First-principles data

Q: What does r2SCAN+rVV10 give for a surface O atom (bonded to 2 Hf, and to Hf of the adsorbate; 1.0 Å below the adsorbate-free surface's top heavy atom) beside reacted Hf(NMe2)4 (split into C6H19HfN3 (with H from the slab, on Hf and O) and C2H7N (with H from the slab, with no bond to the surface)) on hydroxylated monoclinic HfO2(-111), with 2.3 terminal OH, 2.3 bridging OH and 2.3 H2O per nm² (coverage 0.76 per nm²) (remark: other products may be lower)?
A: The minimum O–Hf bond length is 2.09 Å, the longest O–Hf bond is 2.17 Å and the substrate–adsorbate bond distance d(O–Hf) is 2.01 Å.